Calculations on a (101) slab of Zr4IrPt [P4/mcc, tetragonal] (d_slab = 8.4 Å) with r2SCAN meta-GGA yield a mean distance to the closest neighbouring atom of 2.678 angstrom, a height difference between the highest and lowest nuclei in the film of 7.000 angstrom and a minimum nearest-neighbour distance of 2.600 angstrom. Calculations on Pb4AsSbBr2 [P2/m, monoclinic] with HSE06 hybrid DFT yield a calculated energy gap between occupied and unoccupied states of 0.000 eV. Calculations on a B substitutional on C (BC) (site 2 of 4) in Si3C2Sn [P3m1, trigonal] (on 1 of 12 sublattice sites) with MACE-MPA-0 (machine-learned potential) yield a ΔE_sub of -0.10 eV. Calculations on a Sb substitutional on Pt (SbPt) in 1T-PtSe2 [P-3m1, trigonal] (on 1 of 9 sublattice sites) with r²SCAN-L (remark: doubtful: it includes the strain energy of another functional's geometry) yield a ΔE_sub of 0.75 eV. Calculations on a neutral Pr monovacancy (VPr) in Sr2PrSbO6 [P2_1/c, monoclinic] (40 atoms per supercell) with r2SCAN meta-GGA yield a total magnetization of the cell of 3 μB and a highest spin moment of any atom of 1.150 μB. With DFT (PBEsol), we obtain for a (0001) thin film of Mg2CuAl (film thickness ~13 Å, plane indexed on the ordered lattice, Zn replacing the outermost Mg atoms) a workfunction of 4.08 eV. With r2SCAN meta-GGA, we obtain for In6AlPSb6 [P1, triclinic] a unit-cell parameter a of 6.404 angstrom, a length of lattice vector b of 7.841 angstrom and a lattice parameter c of 10.12 angstrom. With MACE-MPA-0 (machine-learned potential), we obtain for CaPbS2 [P4/mmm] a G_Hill of 27.77 GPa, a Young's modulus E in the Hill approximation of 71.23 GPa, an elastic stiffness c11 of 90.65 GPa, an elastic stiffness c12 of 46.65 GPa, an elastic stiffness c13 of 27.80 GPa and an elastic stiffness c33 of 105.6 GPa. Calculations on Rh7Ni2 [P-31m, trigonal] with r²SCAN+rVV10 yield a DOS near EF (about ±0.2 eV) of 1.290 states/eV per atom, a spin polarization ratio near the Fermi energy of 4.85 % and a highest spin moment of any atom of 0.926 μB. Calculations on a (11-20) slab of SrHfP2 [R3m, rhombohedral] (d_slab = 7.6 Å) with r²SCAN+SOC (remark: doubtful: it includes the strain energy of another functional's geometry) yield a surface energy of 0.95 J m⁻². Calculations on a Pt substitutional on Ir (PtIr) (4-fold site) in La2Ir3AgSb4 [P-4m2, tetragonal] (on 1 of 12 sublattice sites) with r2SCAN meta-GGA yield a DOS near EF (about ±0.4 eV) of 0.411 states/eV per atom. Calculations on BaSr3Ni2H8 [Amm2, orthorhombic] with PET-OMat-S (machine-learned potential) yield a ΔEf of -0.38 eV/atom. Calculations on an Au substitutional on Cu (AuCu) in CuO [P4_2/mmc, tetragonal] (on 1 of 16 sublattice sites) with DFT (PBEsol) yield a ΔE_sub of 1.36 eV. Calculations on a Cd substitutional on Pt (CdPt) (10-fold site) in Pt2Ge [P31m, trigonal] (on 1 of 18 sublattice sites) with HSE06 hybrid DFT yield a DOS near EF (about ±0.4 eV) of 0.120 states/eV per atom. With r2SCAN meta-GGA, we obtain for the (101) surface of TiBi2 [I4/mcm] (6.7 Å film) a mean distance to the closest neighbouring atom of 2.817 angstrom, a height difference between the highest and lowest nuclei in the film of 5.267 angstrom and a minimum nearest-neighbour distance of 2.681 angstrom. With DFT (PBEsol), we obtain for Zr2Ti2Si3GeTe4 [Fmm2, orthorhombic] a volume per atom of 19.7 Å3/atom. With PET-OMat-S (machine-learned potential), we obtain for a neutral Si monovacancy (VSi) (site 1 of 5) in Si5Ge3Sn2 [Cm, monoclinic] (30-atom simulation cell, with respect to the elemental phases) a formation energy E_f of 1.94 eV. With HSE06 hybrid DFT, we obtain for a Pd substitutional on Rh (PdRh) in Ir4Rh [C2/m, monoclinic] (on 1 of 6 sublattice sites) (remark: doubtful: it includes the strain energy of another functional's geometry) a ΔE_sub of 0.60 eV. With r2SCAN meta-GGA, we obtain for a neutral Xe interstitial in Ca2IrAgC [P4/mmm] (30-atom cell, from the pure elements) a formation energy E_f of 4.68 eV. Calculations on LaAu4 [I4/mmm, tetragonal] with MS-B86bl yield a volume per atom of 21.3 Å3/atom. With r²SCAN+D3(BJ)-ATM, we obtain for a (100) slab of Rh2AgGa2 [P4/mbm, tetragonal] (d_slab = 3.5 Å) a DOS near EF (about ±0.2 eV) of 0.423 states/eV per atom. With r2SCAN meta-GGA, we obtain for a N substitutional on S (NS) (site 3 of 7) in a sheet of W5S7Se3 (on 1 of 14 sublattice sites) (remark: doubtful) a total magnetization of the cell of 0.333 μB and a highest spin moment of any atom of 0.064 μB. Calculations on a neutral native La interstitial (La_i) in La2ScGe2 [P4/mbm, tetragonal] (30 atoms per supercell) with DFT-LDA yield a DOS near EF (about ±0.4 eV) of 0.889 states/eV per atom. With r2SCAN meta-GGA, we obtain for a (100) slab of RaCrS2 [P4/nmm, tetragonal] (d_slab = 9.2 Å) a calculated E_gap of 0.00 eV.